{"compound": "AlGa3P4", "space_group": "P-43m, No. 215", "system": "substitutional Y impurity at the Ga site, an ordered alloy", "method": "r²SCAN", "distance between Y and its nearest neighbor P in the 0 charge state [angstrom]": 2.65, "displacement of Y from the lattice site in charge state 0 [angstrom]": 0.05}